With HSE06, we obtain for t-phase Hf0.5Zr0.5O2 (P42/nmc) with 9.38% Zn (cation-site basis) and 4.69% compensating O vacancies (O-site basis) (stress-free, one quasi-random Zr15Hf14Zn3O61 cell) (remark: not checked against measurements; the tetragonal cell is distorted, and is tetragonal only on average) a theoretical VBM–CBM gap (counting any defect levels) of 5.5 eV.

Calculations on planar-constrained hexagonal h-ZnO with 75% of the cations replaced by Mg (stress-free, one quasi-random Mg36Zn12O48 cell) with PBEsol (remark: the same calculation in HSE06 missed its lab check) yield a theoretical VBM–CBM gap (counting any defect levels) of 2.2 eV.